[r²SCAN] S substituting for Ni at the Σ5 (210)[001] symmetric tilt grain boundary in fluorite NiSi2, substituting for Ni 0.9 Å from the boundary plane, one solute atom per 1.30 nm² (remark: not checked against measurements; the solute relaxes over 1 Å off that site): segregation energy from a substitutional site in bulk NiSi2 (negative if bound) = -1.93 eV